Simulation summary

When Cs2RbSeF [P4/mmm, #123] is calculated with r2SCAN+rVV10, the energy separation between the two highest valence bands is 0.09 eV.